r2SCAN predicts that Ag2GeHfO5 (space group Pnma) has a density of 7.63 g/cm³, a signed distance to the hull of all other phases (positive above) of 105 meV per atom and a crystal binding energy relative to isolated atoms of 5.18 eV/atom. r2SCAN+U gives yttrium titanium oxide (Y3TiO6) (space group Pm) a density of 5.27 g/cm³ and a signed distance to the hull of all other phases (positive above) of 40 meV per atom. r2SCAN predicts that the Fe-Co compound Fe3Co4 (space group R3) has a density of 8.51 g/cm³, a signed distance to the hull of all other phases (positive above) of 208 meV per atom, a crystal binding energy relative to isolated atoms of 4.68 eV/atom and a density of states at the Fermi level of 0.76 per eV per atom. r2SCAN gives calcium zirconium silicide (CaZrSi) (space group P4/nmm) a density of 3.60 g/cm³, a crystal binding energy relative to isolated atoms of 4.67 eV/atom and a density of states at the Fermi level of 0.968 per eV per atom. r2SCAN+rVV10 gives silver tin telluride (AgSnTe3) (space group R3m) a density of 7.24 g/cm³, a crystal binding energy relative to isolated atoms of 2.92 eV/atom and a density of states at the Fermi level of 0.585 per eV per atom. r2SCAN+rVV10 predicts that platinum gallium telluride (Pt2Ga2Te5) (space group P3m1) has a density of 8.24 g/cm³, a signed distance to the hull of all other phases (positive above) of 20 meV per atom, a crystal binding energy relative to isolated atoms of 3.86 eV/atom and a density of states at the Fermi level of 0.25 per eV per atom. r2SCAN gives Fe (elemental iron) (space group Im-3m) (no spin) a density of 9.14 g/cm³, a crystal binding energy relative to isolated atoms of 3.61 eV/atom and a density of states at the Fermi level of 2.646 per eV per atom. Experiment gives Fe (Im-3m) a density of 7.874 g/cm³ (at STP) and a cohesive energy of 406 kJ/mol (heat of atomization). r2SCAN+rVV10 gives P4Sb2Zn3 (space group P2_1) a density of 4.52 g/cm³, a signed distance to the hull of all other phases (positive above) of 50 meV per atom, a crystal binding energy relative to isolated atoms of 2.94 eV/atom and a density of states at the Fermi level of 0.09 per eV per atom.